DFT results

According to ωB97X-D3(BJ), gaseous LaCl3(PMe3)⁻ (doublet, anion of: trichloro(trimethylphosphine)lanthanum) has a Hirshfeld charge on the La atom of 0.24 e, a least positive Hirshfeld charge on one Cl atom of -0.45 e, a most positive Hirshfeld charge on one Cl atom of -0.40 e, a Hirshfeld charge on the trimethylphosphine ligand of 0.00 e, a Hirshfeld spin population on the La atom of 0.80 and a lowest Hirshfeld spin population on one Cl atom of 0.01.